{"formula": "non-crystalline SiO2 with 4.1 surface OH groups per square nanometer", "case": "tricarbonyl(trimethylenemethane)ruthenium adsorbed on a full inhibitor layer of (3-aminopropyl)triethoxysilane (bound by APTES + H* → SiC7H18NO2* + C2H6O; 1.4 per nm²), cell footprint 1.45 nm²", "xc": "r2SCAN+rVV10", "remark": "one patch of a glass that a learned potential made; the slab has a lower form", "d(H_ads–O_surf), shortest [Å]": 2.33, "vertical position of the precursor's Ru atom relative to the topmost non-hydrogen atom of the unperturbed layer, positive above [Å]": 0.7, "Bader charge of the adsorbate [e]": -0.01}
{"formula": "single gas-phase pair of neutral P and Y atoms", "case": "pair energy minus the sum of the isolated-atom energies, lowest state found", "xc": "scalar-relativistic PBE0", "remark": "not checked against measurements", "interatomic potential energy U(r) at r = 1.1 Å [eV]": 76.06, "interatomic potential energy U(r) at r = 1.2 Å [eV]": 49.12, "interatomic potential energy U(r) at r = 1.3 Å [eV]": 31.78, "interatomic potential energy U(r) at r = 1.4 Å [eV]": 20.39, "interatomic potential energy U(r) at r = 1.5 Å [eV]": 12.68, "interatomic potential energy U(r) at r = 1.6 Å [eV]": 7.367}
{"formula": "gas-phase reaction ReH(CO)5 → ReH(CO)4 + CO", "xc": "a collision-limit estimate on ωB97M-V//PBE0-D3(BJ)", "remark": "not checked against measurements", "maximum possible log10 k∞ at 200 °C, k∞ in s⁻¹": -2.3, "maximum possible log10 k∞ at 300 °C, k∞ in s⁻¹": 1.4, "maximum possible log10 k∞ at 400 °C, k∞ in s⁻¹": 4.0}
{"formula": "Ta", "sg": "Im-3m", "case": "(320) surface, unreconstructed, vicinal to (110)", "observed": "Ta (bcc, Im-3m): mean surface energy = 2.9 J/m² (value for 0 K)", "xc": "RPBE on rescaled PBEsol geometries", "remark": "not checked against measurements", "γ_surf [J m⁻²]": 2.33}
{"formula": "Ru adatom on bcc W(100), one per surface cell", "case": "simulation cell covering 161 Å² of surface", "xc": "PBEsol + Boltzmann transport", "remark": "the same calculation in r2SCAN missed its lab check; the bare face reconstructs in this cell", "complement of the specularity parameter, 1 - p (0 for specular scattering)": 0.674, "excess resistivity × film thickness per surface, thick-film limit [μΩ cm nm]": 11.66, "diffuse scattering cross section per defect [Å²]": 31.4, "added resistivity × thickness versus the clean surface, scaled to one defect per nm² [μΩ cm nm]": 5.43}
{"formula": "amorphous In-Ga-Zn-O (In:Ga:Zn = 1:2:1)", "case": "O atom (bonded to 2 In and 1 Ga; 3.56 Å from the defect) at an O vacancy holding two H (charge 0; as two H on metals; the missing O was bonded to 1 Ga and 3 Zn; nearest metals Zn at 1.7 Å, Zn at 1.9 Å, Zn at 1.9 Å, Ga at 2.4 Å and In at 3.5 Å)", "xc": "LAK on r2SCAN geometries", "remark": "such values missed their lab check; a learned potential made the glass; includes a lasting rearrangement of the glass", "¹⁷O quadrupole coupling C_Q (eQV_zz/h) [MHz]": 4.53}
{"formula": "a free-standing (112) film of 6 cation layers cut from anatase (I41/amd) TiO2", "case": "with 1 H2O taken up on each face per 29 Å² cell", "xc": "r2SCAN+rVV10", "remark": "not checked against measurements", "average surface M–O_2c bond length [Å]": 1.87, "average q_Bader of surface O bound to 2 cations [e]": -1.13, "average surface M–O_3c bond length [Å]": 1.95, "average q_Bader of surface O bound to 3 cations [e]": -1.15, "mean d(M–H2O) for surface H2O bonded to 1 cation [Å]": 2.15, "mean Bader charge qB of surface H2O ligands bound to 1 metal centre [e]": 0.03}
{"formula": "surface reaction CH3NH_ads → CH3N_ads + H_ads on CoAl(110), Al/Co termination", "xc": "optB88-vdW//rev-vdW-DF2", "remark": "the same calculation in rev-vdW-DF2 missed its lab check", "reaction barrier measured from the adsorbed reactant [eV]": 0.48}
{"formula": "tetragonal P42/nmc HfO2 with Ti substituting 6.25% of the cations", "case": "-3% biaxial strain relative to the polar phase's (111) plane, lowest-energy orientation for this phase, one Hf30Ti2O64 SQS cell", "xc": "r2SCAN+rVV10", "remark": "the tetragonal cell is distorted, and is tetragonal only on average", "mass density ρ [g/cc]": 9.986, "effective phonon frequency of the polar modes [cm⁻¹]": 211}
{"formula": "gas-phase EI fragmentation pathway SiFBrI + e⁻ → SiBrI + F⁺ + 2e⁻", "xc": "CCSD(T)//ωB97X-D3(BJ)", "remark": "not checked against measurements", "thermochemical threshold at 0 K [eV]": 21.99}
{"formula": "reaction Ti(CH3CH(CH3)O)3(NH3)* → Ti(CH3CH(CH3)O)2(NH3)* + CH3CH(CH3)O* on N/Ti-terminated TiN(100)", "xc": "optB88-vdW//rev-vdW-DF2", "remark": "this method puts whole depositions too far uphill", "ΔE of reaction with adsorbates at infinite separation [eV]": 0.99}
{"formula": "one Re atom on free-standing monolayer h-BN with a single N vacancy", "xc": "r2SCAN+rVV10", "remark": "this method missed its lab check", "energy relative to bulk Re at its deepest site [eV]": 2.41, "energy relative to bulk Re at the transition state for passing through [eV]": 6.14, "energy relative to an adatom on the pristine sheet at its deepest site [eV]": -5.33, "energy relative to an adatom on the pristine sheet at the transition state for passing through [eV]": -1.60}
{"formula": "elementary step C2H4* → 2CH2* on Ti5Si3(0001) (Si/Ti-terminated)", "xc": "harmonic transition-state theory on r2SCAN+rVV10//rev-vdW-DF2", "remark": "the same calculation in rev-vdW-DF2 missed its lab check on barriers; run without spin, with rev-vdW-DF2's change with spin added; the program warned about an electronic state", "lg(k_fwd/s⁻¹) at 200 °C": 0.1, "lg(k_fwd/s⁻¹) at 300 °C": 2.5, "lg(k_fwd/s⁻¹) at 400 °C": 4.1, "log10 of the backward rate constant in site⁻¹ s⁻¹ at 300 °C and unit coverages": -4.5, "log10 of the reactive sticking coefficient at 300 °C": 0.0}
{"formula": "a-InGaZnO4", "case": "Zn atom (bonded to 4 O; 2.74 Å from the defect) at an O vacancy holding one H (charge -1; as H on metal; the missing O was bonded to 2 In and 2 Zn; nearest metals In at 2.0 Å, Zn at 2.0 Å, In at 2.5 Å, Zn at 2.8 Å and Ga at 3.6 Å)", "xc": "DFT (r2SCAN)", "remark": "not checked against measurements; a learned potential made the glass; it may ionize in a larger cell; metals trap two of the electrons, and in HSE06 such forms are almost never as stable as charge +1; without the cell's charged background, about 0.2 eV higher per unit of positive charge; with the core hole its sign may differ", "Zn 1s binding energy shift in the initial-state approximation, relative to the Zn mean in the pristine film [eV]": 0.37, "ΔEB(Zn 1s, initial state) with respect to the same site in the defect-free cell [eV]": 0.65}
{"formula": "gaseous SiF3", "case": "name: silicon trifluoride", "xc": "binary-encounter-Bethe (BEB) theory on Hartree-Fock orbitals with an ωB97M-V threshold", "remark": "not checked against measurements; may be wrong, to judge by measurements", "position of the maximum in the electron ionisation cross-section [eV]": 113}
{"formula": "Al(CH2CHCH2)Cl2 adsorbed on the Al/Ni-terminated NiAl(110) surface", "xc": "rev-vdW-DF2", "remark": "this method missed its lab check", "chemisorption or physisorption energy (negative if bound) [eV]": -1.91, "formation energy taking Al(s), CH4(g), HCl(g) and H2(g) as the reference states [eV]": -0.66}
{"formula": "diamond cubic Si", "case": "pair made of aluminum on a lattice site and gold on a lattice site, charge +1, spin 1/2, about Cs symmetry, nucleus: Si with 4 Si at 2.35 to 2.36 Å, 3.77 Å from the atom with the most spin", "xc": "r2SCAN on HSE06 geometries", "net spin within the atom's Voronoi cell [electrons]": 0.021}
{"formula": "Ir(111) (A1)/RuAl(110) (CsCl prototype) heterojunction", "case": "bottom → top, 15:8 surface cells, ε_max = 1.7%, close-packed rows ∥", "xc": "DFT (r2SCAN)", "remark": "this method missed its lab check; an idealized interface; it has moments that may be an artifact", "work of adhesion between lower Ir and upper RuAl [J m⁻²]": 4.76}
{"formula": "gas-phase reaction Ag(NMe2) → AgH + MeN=CH2", "xc": "transition-state theory on r2SCAN-D4//PBE0-D3(BJ)", "remark": "not checked against measurements", "log10 k_uni (s⁻¹) in the high-pressure limit at 200 °C": -2.7, "log10 k_uni (s⁻¹) in the high-pressure limit at 300 °C": 0.2, "log10 k_uni (s⁻¹) in the high-pressure limit at 400 °C": 2.2}
{"formula": "amorphous In-Ga oxide (In:Ga = 1:1)", "case": "O atom (bonded to 4 In at 2.12 to 2.35 Å), defect-free, quenched sample 1", "xc": "HSE06 on r2SCAN geometries", "remark": "such values missed their lab check; a learned potential made the glass; the sign means little, as η is near 1", "¹⁷O quadrupole coupling C_Q (eQV_zz/h) [MHz]": 2.76}
{"formula": "gaseous Ir(dmap)3", "case": "dmap: 1-dimethylamino-2-propoxo", "xc": "PBE0-D3(BJ)", "total dipole moment [D]": 6.95, "orbital energy of the HOMO [eV]": -4.51, "computed HOMO-LUMO separation [eV]": 4.08, "ZPVE [kJ/mol]": 1373.7, "S°(298 K) [J/(mol K)]": 674, "calculated harmonic wavenumber of the strongest IR absorption band [cm⁻¹]": 3030}
{"formula": "gaseous SnMe3(CH2Ph)", "case": "name: (benzyl)trimethyltin", "xc": "r2SCAN-D4//ωB97X-D3(BJ)", "remark": "not checked against measurements; the ion is at best metastable", "adiabatic EA [eV]": -0.12, "negative-ion vertical detachment energy [eV]": 0.88}
{"formula": "In-Ga-O in the amorphous phase (In:Ga at. ratio 3:1)", "case": "O atom (neighbours Ga at 1.82 Å (which has 4 O), In at 2.13 Å (6 O), In at 2.28 Å (6 O)), undefected host, quenched structure no. 3, broadening width 1 eV, energies corrected to reproduce the experimental peak in ZnO", "xc": "LAK with a full core hole on r2SCAN geometries", "remark": "such values missed their lab check; a learned potential made the glass", "oxygen K-edge XAS onset (0.25 Mb cross-section threshold) [eV]": 531.91, "absorption-weighted mean photon energy ⟨E⟩ at the O K edge from 528 to 548 eV [eV]": 538.40, "1st peak energy in O K-XANES (of 2 peaks) [eV]": 534.1, "O K-edge NEXAFS peak energy (2nd peak out of 2) [eV]": 537.2}
{"formula": "hexagonal wurtzite Al0.67Sc0.33N(0001) slab between the V-terminated (111) surfaces of two VN electrodes shorted together", "case": "8-cation-plane alloy slab with ordered zigzag chains of the minor cation, VN in the NaCl structure epitaxially strained to the slab, atomically abrupt contacts, no domain walls", "xc": "HSE06 band edges on the r2SCAN+rVV10 line-up", "remark": "this method missed its lab check; an electrode reconstructed", "electron barrier height for polarization directed away from the interface [eV]": 1.11, "φBn at the interface where P points from the film into the electrode [eV]": 1.91, "Schottky barrier for holes ΦBp (P away from the contact) [eV]": 3.12, "depth of the valence-band maximum below the electrode Fermi level (P toward the interface) [eV]": 2.32}